First-principles data

With HISS, we obtain for a-La2O3/a-SiO2 interface with a nearby oxygen vacancy (3.1 Å into the amorphous La2O3 from interface 1, at a site bonded to 4 La) (remark: one site in one model; the glass itself may hold the carrier; the same calculation in HSE06 missed its lab check) a trap energy ET − EV for the +1/0 transition, with respect to the a-La2O3 valence band of 4.65 eV.
With HISS, we obtain for a-La2O3/a-HfO2 interface with a nearby oxygen vacancy (5.8 Å into the amorphous La2O3 from interface 2, at a site bonded to 4 La) (remark: one site in one model; includes a wider rearrangement of the stack; not converged with the cell's size; the same calculation in HSE06 missed its lab check) a trap energy ET − EV for the +1/0 transition, with respect to the a-La2O3 valence band of 4.21 eV.